DFT results

crystal  symmetry  case  functional  remark  result
tetragonal CdCu₂GeTe₄  I4̄2m, #121  negative charge carriers (e⁻)  HSE06 + SOC  -  thermopower at 600 K for a doping level of 1e+18 cm⁻³ -433 μV/K; thermopower at 600 K for a doping level of 1e+19 cm⁻³ -275 μV/K; thermopower at 600 K for a doping level of 1e+20 cm⁻³ -112 μV/K; thermopower at 600 K for a doping level of 1e+21 cm⁻³ -36 μV/K
monoclinic ordered SiTe₁.₅S₀.₅  Cm, #8  negative charge carriers (e⁻)  r2SCAN + SOC  The undoped crystal's own electrons and holes change the coefficient by 10 μV/K or more up to 10¹⁸ per cm³ at 900 K, and the second set's often at heavier doping and lower temperature too. Those values hang on the gap, and on giving electrons and holes the same relaxation time. r2SCAN usually makes a gap too narrow. HSE06 gives these bands a gap of 1.38 eV  thermopower at 600 K for a doping level of 1e+18 cm⁻³ -511 μV/K; thermopower at 600 K for a doping level of 1e+19 cm⁻³ -315 μV/K; thermopower at 600 K for a doping level of 1e+20 cm⁻³ -139 μV/K; thermopower at 600 K for a doping level of 1e+21 cm⁻³ -47 μV/K
tetradymite-type Bi2Te2Se  R-3m  holes  r2SCAN + SOC  The undoped crystal's own electrons and holes change the coefficient by 10 μV/K or more up to 10¹⁸ per cm³ at 300 K, up to 10¹⁹ at 600 K and up to 10²⁰ at 900 K, and the second set's often at heavier doping and lower temperature too. Those values, of which some even have their sign reversed, hang on the gap, and on giving electrons and holes the same relaxation time. r2SCAN usually makes a gap too narrow. HSE06 gives these bands a gap of 0.27 eV  thermopower at 600 K for a doping level of 1e+18 cm⁻³ 11 μV/K; thermopower at 600 K for a doping level of 1e+19 cm⁻³ 212 μV/K; thermopower at 600 K for a doping level of 1e+20 cm⁻³ 218 μV/K; thermopower at 600 K for a doping level of 1e+21 cm⁻³ 79 μV/K
inverse perovskite PbSr₃O  -  negative charge carriers (e⁻)  HSE06 + SOC  -  thermopower at 600 K for a doping level of 1e+18 cm⁻³ 36 μV/K; thermopower at 600 K for a doping level of 1e+19 cm⁻³ -42 μV/K; thermopower at 600 K for a doping level of 1e+20 cm⁻³ -110 μV/K
LaZnSbO  P4/nmm  holes  HSE06 + SOC  -  thermopower at 600 K for a doping level of 1e+18 cm⁻³ 210 μV/K; thermopower at 600 K for a doping level of 1e+19 cm⁻³ 324 μV/K; thermopower at 600 K for a doping level of 1e+20 cm⁻³ 170 μV/K; thermopower at 600 K for a doping level of 1e+21 cm⁻³ 68 μV/K
monoclinic Ge₃F₈  P2₁/c, #14  negative charge carriers (e⁻)  HSE06 + SOC  -  thermopower at 600 K for a doping level of 1e+18 cm⁻³ -691 μV/K; thermopower at 600 K for a doping level of 1e+19 cm⁻³ -493 μV/K; thermopower at 600 K for a doping level of 1e+20 cm⁻³ -297 μV/K; thermopower at 600 K for a doping level of 1e+21 cm⁻³ -113 μV/K
tetragonal ordered Mg₀.₂₅Cd₀.₂₅Zn₀.₅S  I4̄2m, #121  negative charge carriers (e⁻)  r2SCAN + SOC  -  thermopower at 600 K for a doping level of 1e+18 cm⁻³ -388 μV/K; thermopower at 600 K for a doping level of 1e+19 cm⁻³ -200 μV/K; thermopower at 600 K for a doping level of 1e+20 cm⁻³ -65 μV/K
orthorhombic Al₆Ca₅O₁₄  Cmc2₁, #36  negative charge carriers (e⁻)  r2SCAN + SOC  -  thermopower at 600 K for a doping level of 1e+18 cm⁻³ -481 μV/K; thermopower at 600 K for a doping level of 1e+19 cm⁻³ -286 μV/K; thermopower at 600 K for a doping level of 1e+20 cm⁻³ -116 μV/K
rhombohedral ordered PbZr₀.₅Ti₀.₅O₃  R3m, #160  negative charge carriers (e⁻)  HSE06 + SOC  -  thermopower at 600 K for a doping level of 1e+18 cm⁻³ -612 μV/K; thermopower at 600 K for a doping level of 1e+19 cm⁻³ -415 μV/K; thermopower at 600 K for a doping level of 1e+20 cm⁻³ -233 μV/K; thermopower at 600 K for a doping level of 1e+21 cm⁻³ -117 μV/K
NbP2  C2/m  holes  r2SCAN + SOC  The undoped crystal's own electrons and holes change the coefficient by 10 μV/K or more up to 10²⁰ per cm³ at 300 K, up to 10²¹ at 600 K and up to 10²¹ at 900 K, and the second set's often at heavier doping and lower temperature too. Those values, of which some even have their sign reversed, hang on the overlap, and on giving electrons and holes the same relaxation time. r2SCAN can close a real gap. HSE06 gives these bands no gap  thermopower at 600 K for a doping level of 1e+18 cm⁻³ 14 μV/K; thermopower at 600 K for a doping level of 1e+19 cm⁻³ 17 μV/K; thermopower at 600 K for a doping level of 1e+20 cm⁻³ 38 μV/K; thermopower at 600 K for a doping level of 1e+21 cm⁻³ 58 μV/K
orthorhombic SiO₂  C222₁, #20  negative charge carriers (e⁻)  r2SCAN + SOC  -  thermopower at 600 K for a doping level of 1e+18 cm⁻³ -507 μV/K; thermopower at 600 K for a doping level of 1e+19 cm⁻³ -311 μV/K; thermopower at 600 K for a doping level of 1e+20 cm⁻³ -133 μV/K
trigonal ordered Rb₁.₅Na₀.₅BeF₄  P3̄m1, #164  negative charge carriers (e⁻)  r2SCAN + SOC  -  thermopower at 600 K for a doping level of 1e+18 cm⁻³ -500 μV/K; thermopower at 600 K for a doping level of 1e+19 cm⁻³ -304 μV/K; thermopower at 600 K for a doping level of 1e+20 cm⁻³ -129 μV/K